Calculations on the reaction O-Al(OMe)2* + H2O → O-Al(OH)(OMe)* + MeOH (co-reactant's ligand exchange; following O-H* + Al(OMe)3 → O-Al(OMe)2* + MeOH; the grafted Al is bonded to one O and one OH of the surface) on α-cristobalite SiO2(101) with a single-silanol surface concentration of 4.9 × 10¹⁴ cm⁻² (1.63 nm² cell) with RPBE//r2SCAN+rVV10 (remark: r2SCAN+rVV10 missed its lab check on barriers) yield an E_act (adsorbed reactants → TS) of 0.24 eV, an E_TS relative to the separated reactants of -0.34 eV and an activation barrier for the reverse reaction, starting from the adsorbed products of 0.12 eV.
With rev-vdW-DF2//r2SCAN+rVV10, we obtain for the etch step (*Ge)GeF3 → *GeF + GeF2(g) (GeF2 leaving; once the site has reacted with 2 HF) on H-Ge(110) surface with each top Ge atom singly terminated (1.36 nm² cell) (remark: r2SCAN+rVV10 missed its lab check on barriers) an E_a of 0.45 eV.